Simulation summary

ion-pair production in the gas phase (e + CHFBrI → CFBrI⁺ + H⁻ + e) was studied in PBE0-D3(BJ)//ωB97X-D3(BJ) (remark: not checked against measurements), where its thermochemical threshold at 0 K equals 11.14 eV.
gaseous ZrEt4 (name: tetraethylzirconium) was studied in r2SCAN-D4//ωB97X-D3(BJ) (remark: not checked against measurements), where its ionisation energy (vertical) equals 7.90 eV, its ionization energy (adiabatic, cation rearranged) equals 6.94 eV, its adiabatic EA equals 0.09 eV and its anion VDE equals 0.61 eV.